Computed values

r²SCAN run on Li3Bi2PuSe6 in C2/m finished: average volume per atom = 24 A^3/atom